finite-field PBEsol run on amorphous SiO2 with 4.1 OH per nm², those unreacted O-H bonds that were held in place (2 per cell) around the step O-H* + O-Si(nPr)Cl2* → (O)2Si(nPr)Cl* + HCl (earlier: Si(nPr)Cl3 binds at O-H and loses Cl as HCl), 1.5 nm² cell (remark: not checked against measurements; one small patch, and a learned potential made the glass; the product may have lower forms; each bond is taken as a local mode) finished: summed infrared intensity of their stretches (after the step, field normal to the surface) = 37 km/mol
finite-field PBEsol run on 2×1-reconstructed (100) face of silicon with one hydrogen atom chemisorbed on every dimer atom, those unreacted Si-H bonds that were held in place (6 per cell) around the step Si-H* + HfBr4 → Si-HfBr3* + HBr, 1.2 nm² surface cell (remark: not checked against measurements; the product may have lower forms; each bond is taken as a local mode) finished: summed infrared intensity of their stretches (after the step, field normal to the surface) = 42 km/mol
finite-field PBEsol run on amorphous InGaZnO4 with 6.9 OH per nm², those unreacted O-H bonds that were held in place (5 per cell) around the step O-H* + O-SiMe2(NMe2)* → (O)2SiMe2* + HNMe2 (earlier: SiMe2(NMe2)2 binds at O-H and loses NMe2 as HNMe2), 1.2 nm² cell (remark: not checked against measurements; one small patch, and a learned potential made the glass; each bond is taken as a local mode) finished: summed infrared intensity of their stretches (before the step, field normal to the surface) = 48 km/mol
finite-field PBEsol run on hydroxylated α-Al2O3(0001), with 15.3 bridging OH per nm², those unreacted O-H bonds that were held in place (16 per cell) around the step O-H* + SiMe3Cl → O-SiMe3* + HCl, 1.4 nm² cell (remark: not checked against measurements; the product may have lower forms; each bond is taken as a local mode) finished: summed infrared intensity of their stretches (after the step, field normal to the surface) = 81 km/mol